Simulation summary

InGaZnO4 in P2/m, F on O's site next to Li on Zn's site, Ga and Zn ordered in rows, charge +1, spin 1/2, on the O site with 3 In and 1 Zn at a mean 2.12 Å, about Cs symmetry, nucleus: O with 2 Ga at 1.97 Å and 1 Li at 2.13 Å, with the most spin | HSE06 | isotropic ¹⁷O HFCC -52.2 MHz | ¹⁷O axial hyperfine parameter b with A∥ = a + 2b -124 MHz | eQV_zz/h at the ¹⁷O nucleus -12.5 MHz | η 0.42 | Voronoi spin population of the atom 0.808 electrons | s contribution to the site's PAW-sphere spin magnetisation 0.012 electrons
free-standing (-101) slab of monoclinic (P21/c) HfO2 with 8 cation layers, with 1 HCl taken up on each face per 35 Å² cell | r2SCAN+rVV10 (remark: not checked against measurements; sensitive to the arrangement of H) | absolute electrostatic potential energy difference between the vacuum regions on either side of the slab 0.01 eV | ionization energy shift with respect to the bare film (referenced to the bulk band edge, average of both faces) 1.10 eV